Computed values

According to rev-vdW-DF2, an ordered monolayer of the phosphonic acid C11H25O3P (R-PO(OH)2 → RPO3H* + H*, R = undecyl, H* on a surface anion) on clean rutile TiO2(110) (remark: not checked against measurements; sensitive to the slab's thickness; a small difference, which magnifies errors; at one density or more, protons moved, so the layer isn't quite the equation's product) has a ΔE per added molecule (2.61 → 3.49 molecules/nm², ΔE < 0 favorable) of -2.5 eV.

At the BEEF-vdW on rev-vdW-DF2 geometries level, an ordered monolayer of the amine C8H19N (R-NH2 → RNH2*, R = octyl) on clean Au(111) single-crystal surface (grafting density 3.92 molecules/nm², 2 per simulation cell) (remark: this kind of calculation missed its lab check; such changes were mostly too negative; without the herringbone reconstruction; not every molecule is bonded to the surface) shows a ΔΦ of -1.62 eV.

According to PBEsol on HSE06 geometries, Hf on In's site next to Zn on In's site in bixbyite In2O3 (Ia-3) (charge +1, spin 1/2, on the In site with 6 O at a mean 2.19 Å and the In site with 6 O at a mean 2.19 Å, about C1 symmetry, nucleus: In with 6 O at 2.16 to 2.24 Å, 2.24 Å from the atom with the most spin) (remark: a lower, rearranged state exists; the isotropic part lacks core polarization) has an A_iso(¹¹⁵In) of -64.0 MHz and an axial component of the ¹¹⁵In hyperfine tensor, (A∥ − a_iso)/2 of 0.44 MHz.

According to DD-PBE0 on HSE06 geometries, N on O's site next to Zr on Hf's site in HfO2 (Pca21) (charge 0, spin 1/2, on the O site with 3 Hf at a mean 2.10 Å, about C1 symmetry, nucleus: Hf with 6 O at 2.04 to 2.26 Å and 1 N at 2.18 Å, 2.18 Å from the atom with the most spin) (remark: the electron may be partly the host's own) has an atomic spin population (Voronoi partitioning) of -0.006 electrons.

According to rev-vdW-DF2, N2(ads) on CH2CHCH2-precovered Ir(111) with a CH2CHCH2 areal density of 2.9 × 10^14 cm⁻² (in-plane cell area 1.03 nm²) has a net adsorbate charge (Bader partitioning of the electron density) of -0.28 e, an adsorption-induced work function change of 0.23 eV and a top harmonic vibrational frequency of the adsorbed species of 2088 cm^-1.

According to PBEsol on HSE06 geometries, an O vacancy with added N (charge 0; spin moment 1 μB; 5.2 Å into the amorphous Al2O3 from the interface; nearest its centre are N at 0.0 Å, Al at 1.8 Å and Al at 1.9 Å) in a stack of all-amorphous Al2O3-on-InGa3Zn2O8 stack (remark: atoms' shifts narrowly missed their lab check; one small model of the interface; includes a wider rearrangement of the stack) has an initial-state shift in the 1s binding energy of one oxygen atom caused by the defect centered 3.1 Å away of -0.15 eV, an initial-state shift in the 2p binding energy of one aluminum atom caused by the defect centered 3.2 Å away of 0.18 eV, an initial-state shift in the 1s binding energy of one oxygen atom caused by the defect centered 3.3 Å away of -0.42 eV and an initial-state shift in the 1s binding energy of one oxygen atom caused by the defect centered 3.6 Å away of 0.08 eV.

At the RPBE at r²SCAN's lattice level, Al on Y's site next to N on O's site in cubic Y2O3 (Ia-3) (charge +2, C1 symmetry) shows a d(N–O) at the defect of 1.422 Å and a ⟨d(Al–O)⟩ over 3 O neighbors of the defect Al of 1.818 Å.

According to r²SCAN+rVV10, a shorted metal-ferroelectric-metal structure of Pca2_1 Hf0.5Zr0.5O2(001) with N-terminated TiN(111) as top and bottom electrodes (film 8 cation planes thick, ordered alloy, rock-salt TiN strained in-plane to the film, abrupt one-domain model, polarization measured against cubic fluorite, counting planes from the interface the polarization points away from) (remark: not checked against measurements; an electrode reconstructed) has an electronic density of states D(E_F) in cation layer 1 of 0.00021 per eV per cation, an electronic density of states D(E_F) in cation layer 2 of 1.1e-05 per eV per cation, an electronic density of states D(E_F) in cation layer 3 of 9.4e-07 per eV per cation, an electronic density of states D(E_F) in cation layer 4 of 4.5e-07 per eV per cation, an electronic density of states D(E_F) in cation layer 5 of 3.5e-06 per eV per cation and an electronic density of states D(E_F) in cation layer 6 of 3.2e-05 per eV per cation.

According to HSE06, two H atoms trapped in an O vacancy in low-density amorphous InGaZnO4 (ρ = 4.75 g/cm³) (remark: a learned potential made the glass; not checked against measurements; the RPA puts such levels lower in energy) has a SD of the (+2/0) CTL over sites of 0.17 eV and a standard deviation of the (+2/0) charge transition level over sites, after any downhill hop in each charge state of 0.18 eV.

According to rev-vdW-DF2, TDMAH adsorbed on clean Nb(110) (undissociated, 0.81 molecules/nm²) has a shortest N(adsorbate)-Nb(surface) bond length of 2.32 Å.

At the r²SCAN on HSE06 geometries level, Hf on Al's site next to a vacancy of O in α-Al2O3 (R-3c) (charge -1, spin 1, about C1 symmetry, nucleus: Hf with 5 O at 2.09 to 2.40 Å, part of the defect and with the most spin) (remark: hardly checked against measurements for such a metal; the ground state is unsure; the orbital term is left out, and may be large; the isotropic part lacks core polarization) shows a ¹⁷⁷Hf isotropic hyperfine parameter a_iso of 39.2 MHz and a ¹⁷⁷Hf dipolar HFC A_dip (A∥ = A_iso + 2A_dip) of 1.40 MHz.

According to PBEsol on r²SCAN geometries, Cr at the Si position in titanium disilicide (Fddd) (remark: not checked against measurements) has a solution energy of Cr relative to bulk Cr and bulk Si of 2.12 eV.

According to DD-PBE0 on HSE06 geometries, N on O's site next to interstitial H in α-quartz GeO2 (P3121) (charge +1, spin 1/2, about C1 symmetry, nucleus: H with 1 N at 1.04 Å, part of the defect, 1.04 Å from the atom with the most spin) has an isotropic ¹H HFCC a_iso of -63.3 MHz, an electron–nuclear dipolar coupling A_dip of ¹H (A∥ = A_iso + 2A_dip) of 30.2 MHz and an atomic spin population (Voronoi partitioning) of 0.051 electrons.

At the r²SCAN ΔSCF on r²SCAN+rVV10 geometries level, a surface Al atom (bonded to 3 N and F; 1.8 Å below the adsorbate-free surface's top heavy atom; one of 3 alike) beside reacted SiMe3Cl (split into C3H9Si (on F) and Cl (on Al)) on AlN (0001) face with adsorbed fluorine (F/top-layer Al atomic ratio = 0.75) (adsorbate coverage of 1.00 per nm²) (remark: its lab check passed, but had no case like this; the slab has an unscreened polarization field; other products may be lower) shows a final-state (screening) contribution to the Al 2p3/2 binding energy shift from the substrate line of 0.27 eV.

At the RPBE//r²SCAN+rVV10 level, the reaction O-Si(OEt)3* → O-SiH(OEt)2* + MeCH=O (β-hydride elimination; following O-H* + Si(OEt)4 → O-Si(OEt)3* + EtOH; the grafted Si is bonded to one O of the surface) on α-cristobalite SiO2(101) surface with a single-silanol density of 4.9 nm⁻² (A = 1.63 nm² per surface cell) (remark: not checked against measurements) shows an activation energy of 3.00 eV and an activation energy of the reverse reaction starting from the adsorbed products of 1.36 eV.

At the RPBE level, V_Ta-mediated Pd_Ta diffusion in alpha-tantalum (path: the lowest for long-range travel) (remark: the same calculation in PBEsol missed its lab check) shows a lowest eigenvalue of the saddle-point elastic dipole tensor relative to the orientation-averaged ground state (positive for lattice expansion) of 0.9 eV, a second-largest eigenvalue of the migration dipole tensor P_sad − ⟨P_gs⟩, ground state averaged over its orientations, positive sign for dilation of 3.0 eV and a largest eigenvalue of ΔP_ij = P_ij(saddle) − ⟨P_ij(ground state)⟩ averaged over orientations (positive for lattice expansion) of 3.0 eV.